DFT results

compound; space group; functional; result
K2CoBr2Cl4; C2/m; r2SCAN+U+rVV10; "per-atom electron population of the occupied Cl(3p) states 5.5; mean energy of the filled chlorine 3p states measured from the Fermi level -2.08 eV"
KMgBe₂F₈; P-1; DFT (r2SCAN); V/N 12.2 Å3/atom
SrMg₆Ag₄; P-6m2; DFT (r2SCAN); "per-atom electron population of the occupied Ag(4d) states 9.9; mean energy of the filled silver 4d states measured from the Fermi level -5.31 eV"
Y₆SnP₂Te₃; C2/m; r2SCAN+rVV10; "mean energy of the filled phosphorus 3p states measured from the Fermi level -3.32 eV; per-atom electron population of the occupied Te(5s) states 1.6; mean energy of the filled tellurium 5s states measured from the Fermi level -12.33 eV; per-atom electron population of the occupied Te(5p) states 4.6; mean energy of the filled tellurium 5p states measured from the Fermi level -3.96 eV"
Mg3Pt2Cu; Cmmm; DFT (r2SCAN); "absorption cross section per particle volume (C_abs/V) for a small sphere immersed in water, 400 to 700 nm 21 μm²/μm³; absorption cross section per particle volume (C_abs/V) for a small sphere immersed in water, 700 to 1350 nm 2.7 μm²/μm³"
Y3S2; R-3m; hybrid DFT (HSE06); calculated band gap 0.00 eV
La₂TeF₄; R-3m; GW (G0W0@r2SCAN); "QP weight at the VBM 0.79; quasiparticle renormalization factor Z at the CBM 0.79"
V₂FeGe; Ama2; DFT (r2SCAN); "EFG tensor eigenvalue V_zz for Fe -1.90 ×10²¹ V/m²; η of the EFG at Fe 0.50; EFG tensor eigenvalue V_zz for Ge -2.92 ×10²¹ V/m²; η of the EFG at Ge 0.90; magnitude of C_Q(Ge) 13.8 MHz; highest ν_NQR(Ge) 2.15 MHz"
CaZnSb₂; Pnma; r2SCAN+rVV10; "absorption cross section per particle volume (C_abs/V) for a small sphere immersed in water, 400 to 700 nm 8.5 μm²/μm³; absorption cross section per particle volume (C_abs/V) for a small sphere immersed in water, 700 to 1350 nm 5.1 μm²/μm³"
Ba₂NiAs₂; C2/m; r2SCAN+rVV10; "Fermi-level DOS projected onto Ba 5d orbitals (per eV per Ba atom) 0.25; Fermi-level DOS projected onto Ni 3d orbitals (per eV per Ni atom) 1.40; Fermi-level DOS projected onto As 4s orbitals (per eV per As atom) 0.015; Fermi-level DOS projected onto As 4p orbitals (per eV per As atom) 0.53"
La₂AgAuSi₂; P-6m2; DFT (r2SCAN); "Im ε_inter at ħω = 0.5 eV 6.0; Im ε_inter at ħω = 0.75 eV 9.5; Im ε_inter at ħω = 1 eV 46; Im ε_inter at ħω = 1.25 eV 33; Im ε_inter at ħω = 1.5 eV 24; Im ε_inter at ħω = 2 eV 13"
SrCu₃Pd₄O₁₂; Im-3; r2SCAN+U; "spectral reflectance R(λ) at 450 nm 42 %; spectral reflectance R(λ) at 550 nm 41 %; spectral reflectance R(λ) at 633 nm 39 %; spectral reflectance R(λ) at 650 nm 39 %"